DFT results

ZrNbTe8 (P4/mcc) / r²SCAN+rVV10 / cell volume per atom 30 Å^3/atom
eta-Ta2N3(201) surface / r2SCAN / E_surf 2.1 J/m²
ScHf5Pd16Si7(100) surface (I4mm) / r2SCAN / E_surf 1.7 J/m²
MnZr(BO3)2 (R-3) / r²SCAN+U / elastic shear modulus 67 GPa / modulus of elasticity in tension 174 GPa